compound & case & functional & ³⁵Cl NQCC [MHz] & site spin magnetisation (Voronoi-cell integration) [electrons] \\
\hline
monoclinic zirconium dioxide & N dopant on an O site next to a Cl dopant on an O site, charge -1, spin 1/2, on the O site with 4 Zr at a mean 2.21 Å and the O site with 3 Zr at a mean 2.09 Å, about C1 symmetry, nucleus: Cl with 3 Zr at 2.42 to 2.63 Å, 2 O at 2.63 to 2.69 Å and 1 N at 2.70 Å, part of the defect, 2.42 Å from the atom with the most spin & PBEsol on HSE06 geometries & 11.0 & 0.014 \\